## glassy InGaZnO4, O atom (bonded to 1 In, 1 Ga and 1 Zn; 3.01 Å from the defect) at an O vacancy holding two H (charge 0; as two H on metals; the missing O was bonded to 1 In, 1 Ga and 1 Zn; nearest metals Ga at 1.9 Å, Zn at 2.3 Å, In at 2.5 Å, Ga at 2.8 Å and Ga at 3.1 Å)
r2SCAN results
remark: such values missed their lab check; a learned potential made the glass; includes a lasting rearrangement of the glass
quadrupole coupling C_Q of ¹⁷O: -3.46 MHz
field-gradient asymmetry η: 0.73